{"compound": "VCl3 + O⁺ + 2e⁻ channel in the electron ionization of gas-phase VOCl3", "method": "PBE0-D3(BJ)//ωB97X-D3(BJ)", "remark": "not checked against measurements", "Eth (thermochemical, 0 K) [eV]": 19.05}
{"compound": "amorphous Al2O3 on amorphous InGaZn4O7", "system": "Zn atom (bonded to 5 O at 1.95 to 2.21 Å; 5.3 Å into the amorphous InGaZn4O7 from the interface) in a stack", "method": "PBEsol ΔSCF on HSE06 geometries", "remark": "atoms' shifts narrowly missed their lab check; one small model of the interface", "ΔBE(Zn 2p) vs. the amorphous InGaZn4O7 interior mean [eV]": -0.12, "initial-state Zn 2p core-level shift with respect to the average line position inside the a-InGaZn4O7 [eV]": -0.20, "final-state screening component of the Zn 2p XPS shift from the mean line in the bulk-like region of the amorphous InGaZn4O7 [eV]": 0.08}
{"compound": "alpha-quartz silica", "system": "C(Si)–H(i) complex, charge 0, spin 1/2, about C1 symmetry, nucleus: Si with 4 O at 1.61 to 1.65 Å, 2.66 Å from the atom with the most spin", "method": "PBEsol on HSE06 geometries", "remark": "this charge is never the stable one; the isotropic part lacks core polarization", "²⁹Si isotropic hyperfine coupling constant [MHz]": -12.0, "²⁹Si dipolar hyperfine coupling T (A∥ = a_iso + 2T) [MHz]": -1.85}
{"compound": "HCOO* → CO2* + H* on Ru(0001)", "method": "RPBE//rev-vdW-DF2", "forward activation barrier from the adsorbed reactant [eV]": 0.86}
{"compound": "amorphous In-Ga-Zn oxide (In:Ga:Zn = 5:1:6)", "system": "Zn atom (bonded to 5 O; to 4 O without the defect; 3.72 Å from the defect) at an O vacancy holding one H (charge -1; as H on metal; the missing O was bonded to 4 In; nearest metals In at 1.7 Å, In at 2.2 Å, In at 2.3 Å, In at 2.6 Å and In at 3.7 Å)", "method": "DFT-r2SCAN", "remark": "not checked against measurements; a learned potential made the glass; it may ionize in a larger cell; metals trap two of the electrons, and in HSE06 such forms are almost never as stable as charge +1; without the cell's charged background, about 0.2 eV higher per unit of positive charge; with the core hole its sign may differ", "ΔEB(Zn 1s, initial state) with respect to the pristine-film Zn average [eV]": 0.03, "initial-state Zn 1s core-level shift (CLS) from the same atom's binding energy in the pristine structure [eV]": -0.06}
{"compound": "bare (110)-oriented molybdenum surface", "system": "C atom (in C10H14CuO4; bonded to O and 2 C, and to 2 Mo of the surface) of the adsorbed product of the step Cu(acac)2 → Cu(acac)* + acac*, 0.89 nm⁻² coverage", "method": "r2SCAN ΔSCF on r2SCAN+rVV10 geometries", "remark": "not checked against measurements; the product may have lower forms", "C 1s binding energy shift relative to C bonded to 4 H in gas-phase CH4, with the work function of the adsorbate-free surface added [eV]": -0.70, "initial-state (IS) shift of the C 1s core-electron binding energy from that of C attached to 4 H in gaseous CH4, corrected by adding the adsorbate-free surface's work function [eV]": 3.65, "screening contribution to the C 1s binding energy shift with respect to C bound to 4 H in gaseous CH4, with the work function of the adsorbate-free surface added [eV]": -4.35}
{"compound": "the gas-phase dissociative electron attachment e⁻ + NiCl2(NCMe) → NiCl2⁻ + MeCN", "system": "NCMe: acetonitrile", "method": "PBE0-D3(BJ)//ωB97X-D3(BJ)", "remark": "not checked against measurements", "Eth (thermochemical, 0 K) [eV]": -1.90}
{"compound": "surface decomposition of CH3CH2CH3* to CH3CHCH3* + H* on the Al termination of Al3Ti(110)", "method": "harmonic transition-state theory on rev-vdW-DF2", "remark": "this method missed its lab check on barriers", "log10 of the forward rate coefficient in s⁻¹ at 200 °C": -2.9, "log10 of the forward rate coefficient in s⁻¹ at 300 °C": -0.3, "log10 of the forward rate coefficient in s⁻¹ at 400 °C": 1.5, "log10(k_rev/s⁻¹) at 300 °C, per site at unit coverages": 4.7, "log10 of the reactive sticking probability at 300 °C": -13.0}
{"compound": "W (tungsten)", "space_group": "No. 229", "system": "impurity-diffusion jump of one zinc atom into a neighboring tungsten vacancy, migration path of 2.74 Å, initial-to-final site vector (0.5, 0.5, 0.5) in crystal coordinates", "method": "LAK + a wind-force scattering model", "remark": "the same calculation in r2SCAN missed its lab check; the calculated sign isn't robust; its sign is often wrong in transition metals", "wind effective charge–resistivity product K for current along the hop direction (negative if the atom is pushed with the electrons) [μΩ cm]": -23}
{"compound": "TiN(111) covered by a complete O layer continuing the N sublattice, with H on one third of the O atoms", "system": "reaction OH* + AcOH → OAc* + H2O (AcOH = acetic acid), 0.93 nm² slab cell, gas phase at 10 Pa", "method": "transition-state theory on rev-vdW-DF2//r2SCAN+rVV10", "remark": "this method missed its lab check on sticking probabilities; a lower path may exist; the saddle may be that of another motion", "base-10 logarithm of the per-site net rate in s⁻¹ at 150 °C, assuming no competing reactions": -21.5, "base-10 logarithm of the per-site net rate in s⁻¹ at 250 °C, assuming no competing reactions": -17.5, "base-10 logarithm of the per-site net rate in s⁻¹ at 350 °C, assuming no competing reactions": -14.8, "base-10 logarithm of the per-site net rate in s⁻¹ at 450 °C, assuming no competing reactions": -12.9}
{"compound": "interstitial H near the interface of SiO2 on the polar faces of 4H-SiC", "system": "1.5 Å into the amorphous SiO2 from interface 2, the C face, (000-1), of 4H-SiC against SiO2, bonded to 2 O at charge +1, bonded to 1 O at charge -1", "method": "DFT-HSE06", "remark": "one site in one model; a metastable level; the H stays a proton, with its electrons on the stack's own atoms; this method missed its lab check; includes rebonding", "E_vert(0 → +1) − EV in 4H-SiC [eV]": 0.28, "lattice relaxation energy following the vertical 0 → +1 transition [eV]": 1.89, "total mass-weighted displacement, +1/0 [amu^½ Å]": 5.4}
{"compound": "RhSi (rhodium silicide)", "space_group": "No. 198", "system": "unsupported 1.08-nm-thick nanosheet with (111) faces, made, 16 atomic layers thick, inequivalent surfaces, Rh termination on top, cleaved 0.81 Å above the next Si plane", "method": "RPBE on rescaled r2SCAN geometries", "N(EF) [states/(eV atom)]": 0.551}
{"compound": "an N dangling bond (backed by three Ga) near the interface of SiO2 on the polar faces of GaN", "system": "1.0 Å into the GaN from interface 2, the N face, (000-1), of GaN against SiO2, total charge 0, reaction: among the atoms of N-H + H′2, a step that breaks H-H and forms N-H and Si-H", "method": "HISS + transition-state theory with a kT/h prefactor", "remark": "one path at one site in one model; a more direct path may be much lower; not checked against measurements", "common logarithm of the forward rate coefficient in s⁻¹, with zero-point correction, at 125 °C": 2.0, "common logarithm of the forward rate coefficient in s⁻¹, with zero-point correction, at 400 °C": 6.7, "log10 kr (s⁻¹, ZPE-corrected, T = 125 °C)": 3.2, "log10 kr (s⁻¹, ZPE-corrected, T = 400 °C)": 7.4}
{"compound": "amorphous InGaZnO4 of low density (5.53 g/cm³)", "system": "In atom (with a share of the trapped electrons; neighbours O at 2.14, 2.21, 2.23 and 2.29 Å; nearest metal Zn at 2.57 Å; 1.68 Å from the defect) at an O vacancy (charge 0; the missing O was bonded to 3 In and 1 Zn; nearest metals In at 1.7 Å, Zn at 2.0 Å, In at 2.5 Å, In at 2.9 Å and In at 2.9 Å)", "method": "LAK ΔSCF on r2SCAN geometries", "remark": "not checked against measurements; a learned potential made the glass", "In 3d XPS binding energy shift vs. the mean over In atoms in the defect-free film [eV]": -0.62}
{"compound": "β-Si3N4(0001) covered with NH2 (6.0 nm⁻²) and NH (6.0 nm⁻²)", "system": "band of the N-H stretch of hydrogen-bonded NH bonded to two Si (the higher in wavenumber of 2 such; one mode per cell) at the reacting site after the step N-H* + Si(nPr)Cl3 → N-Si(nPr)Cl2* + HCl, cell area 1.5 nm²", "method": "rev-vdW-DF2", "remark": "the product may have lower forms", "average bond length for the stretching mode [angstrom]": 1.038}
{"compound": "gaseous Mo(NH2)⁺", "system": "cation of: amidomolybdenum", "method": "ωB97M-V//ωB97X-D3(BJ)", "multiplicity of the electronic ground state": 5}
{"compound": "gas-phase dissociation AuMe3 → AuMe2 + CH3", "method": "r2SCAN-D4//ωB97X-D3(BJ)", "remark": "not checked against measurements", "dissociation energy at 0 K [eV]": 1.56}
{"compound": "the gas-phase reaction SbH2(OMe) → SbH + MeOH", "method": "r2SCAN-D4//PBE0-D3(BJ)", "remark": "not checked against measurements; the products need a change of spin", "single-step enthalpy barrier at 298 K [kJ/mol]": 182.3}
{"compound": "the gas-phase protolysis Co(acac)2 + HCOOH → Co(HCOO)(acac) + Hacac", "system": "Hacac: acetylacetone (enol), acac: acetylacetonate", "method": "ωB97X-D3(BJ)", "activation entropy at 298 K and 1 bar (from separated reactants, quartet path) [J/(mol K)]": -163.3, "zero-point contribution to the activation enthalpy (from separated reactants, quartet path) [kJ/mol]": 2.5}
{"compound": "an isolated pair of neutral N and Ca atoms", "system": "lowest electronic state found, spin-unrestricted", "method": "scalar-relativistic PBE0", "remark": "unlike r2SCAN's", "net number of unpaired electrons at 0.2 Å": 1}
{"compound": "Ti (titanium)", "space_group": "No. 194", "system": "(0001) intrinsic stacking fault with ...ABABCBCB... stacking, εxx = εyy = +2%, with x and y in the plane", "method": "PBEsol on r2SCAN geometries", "remark": "not checked against measurements", "fault energy per unit area [mJ/m²]": 191}
{"compound": "bare CoSi2(111), ending in a Si-Co-Si trilayer", "system": "N atom (bonded to 3 C, and to Si of the surface) of intact adsorbed NMe3, coverage 0.91 per nm²", "method": "PBEsol ΔSCF on r2SCAN+rVV10 geometries", "remark": "its lab check passed, but had no case like this", "binding energy Eb of the nitrogen 1s level with respect to the Fermi energy after calibration to one experimental line [eV]": 400.75}
{"compound": "the aqueous cleavage of the Zn-O bond of Zn(OH)(H2O)2-OZn(OH)(H2O)2 (a cluster model of an oxide of In, Ga, Zn or Sn, such as IGZO or ITO) by acetic acid", "system": "3 further explicit waters, etchant at 1 mol/L, a path on which the metal first binds the new group", "method": "ωB97M-V/SMD//B3LYP-D4", "remark": "this method missed its lab check; includes the metal's uptake of water; the metal may hold too few waters; forms with a further bridge, which can be much lower, were left out", "Gibbs free energy of the reactant complex relative to the separated reactants at 25 °C [kJ/mol]": -26.2, "Gibbs free energy change at 25 °C from the separated reactants to transition state 1 (Zn-O bond-forming step) [kJ/mol]": -22.9, "ΔG(INT) relative to isolated reactants (bond unbroken, new metal-bound group other than H₂O, T = 25 °C) [kJ/mol]": -40.9, "G(TS2) − G(separated reactants) for the Zn–O bond-breaking step at 25 °C [kJ/mol]": -10.8, "Gibbs energy ΔG of the post-reactive complex relative to the reactants at infinite separation (25 °C) [kJ/mol]": -30.3}
{"compound": "monoclinic (P21/c) ZrO2 with Y on 12.5% and Ti on 6.25% of cation sites and compensating vacancies on 3.12% of O sites", "system": "fully relaxed Zr26Y4Ti2O62 supercell, one special quasi-random structure", "method": "DFT-r2SCAN", "remark": "not checked against measurements", "shortest pseudocubic lattice parameter [angstrom]": 5.194, "intermediate axis length of the pseudocubic unit cell [angstrom]": 5.243, "largest pseudocubic lattice parameter [angstrom]": 5.325}
{"compound": "2×1-reconstructed Si(100) slab with both atoms of every dimer singly H-terminated", "system": "surface Si atom (bonded to H and 2 Si, and to O of the adsorbate; 0.1 Å above the adsorbate-free surface's top heavy atom) beside reacted SO2 (inserted into a surface Si-Si bond), 0.85 nm⁻² coverage", "method": "r2SCAN+rVV10", "remark": "other products may be lower", "Si-H bond distance [angstrom]": 1.49, "shortest Si-Si bond distance [angstrom]": 2.33, "largest bonded Si–Si distance [angstrom]": 2.36, "interatomic distance of the Si-O bond (substrate to adsorbate) [angstrom]": 1.67}
{"compound": "bare (111)-oriented rhodium surface", "system": "I atom (bonded to 3 Rh of the surface; one of 3 alike) of reacted SiI4 (split into ISi (on Rh) and 3 × I (on Rh)), 1.01 nm⁻² coverage", "method": "RPBE ΔSCF on r2SCAN+rVV10 geometries", "remark": "not checked against measurements; other products may be lower", "I 3d5/2 core-level shift (CLS) from I bound to Si in gas-phase SiI4 after conversion to the vacuum scale by adding the adsorbate-free surface's work function [eV]": -1.71}
{"compound": "SiC (silicon carbide)", "space_group": "No. 186", "system": "zirconium occupying the silicon site at a triple Shockley fault with (5,3) stacking on the (0001) plane, 4H polytype, Zhdanov symbol read towards the Si-terminated face, charge state q = 0", "method": "r2SCAN (VASP)", "Q_Bader(Zr), site nearest the fault plane [e]": 2.0, "minimum Zr–C separation for the site nearest the fault plane [angstrom]": 2.104, "Zr off-site displacement (site nearest the fault plane) [angstrom]": 0.01, "QTAIM charge of Zr at a site remote from the fault [e]": 2.0, "d_min(Zr–C) far from the fault [angstrom]": 2.108, "off-center displacement of Zr far from the fault [angstrom]": 0.07}
{"compound": "YMoC2", "space_group": "Pnma", "system": "r2SCAN structure, axes b < a < c", "method": "r2SCAN + spin-orbit coupling", "Fermi velocity averaged over the Fermi surface [×10⁵ m/s]": 4.31}
{"compound": "SiO2 on Si(001) (model 2)", "system": "model's 8 Si atoms bonded to three Si and one O in the Si in a stack", "method": "PBEsol on HSE06 geometries", "remark": "atoms' shifts narrowly missed their lab check; one small model of the interface; the frozen core made Si's shifts 12% too large in test molecules", "⟨ΔEB⟩ of Si 2p (initial state, zero at the mean line inside the Si) [eV]": 0.66, "initial-state Si 2p XPS shift (minimum, referenced to the average peak position inside the Si) [eV]": 0.18, "maximum initial-state Si 2p CLS with respect to the Si-interior average [eV]": 0.93}
{"compound": "surface decomposition of AlH3I* to AlH2I* + H* on the Al termination of Al3Ta(110)", "method": "RPBE//rev-vdW-DF2", "forward activation barrier from the adsorbed reactant [eV]": 0.20}
{"compound": "HfSiO4", "space_group": "I41/amd", "system": "F on O's site, charge 0, spin 1/2, about Cs symmetry, nucleus: O with 1 Si at 1.61 Å and 2 Hf at 2.17 Å, 1.61 Å from the atom with the most spin", "method": "DFT-HSE06", "remark": "this charge is never the stable one; the sign means little, as η is near 1", "¹⁷O NQCC [MHz]": 2.73, "quadrupole asymmetry parameter": 0.94}
{"compound": "the reaction Ta(NH2)Br* → Ta(NH)Br* + H* on N-terminated ε-TaN(10-11)", "method": "optB88-vdW//rev-vdW-DF2", "remark": "this method puts whole depositions too far uphill", "reaction energy relative to isolated adsorbed species, without coadsorbate interactions [eV]": -1.06}